Simulation summary

monoclinic HfO₂ (No. 14), substitutional Ca on the Hf site adjacent to substitutional Ta on the Hf site (Ca_Hf–Ta_Hf)
functional: PBE0
remark: the host may rearrange around Ca_Hf–Ta_Hf(+1); the host may rearrange around Ca_Hf(0)
binding energy (positive if they attract) (Ca_Hf(0) + Ta_Hf(+1) → Ca_Hf–Ta_Hf(+1)): 0.13 eV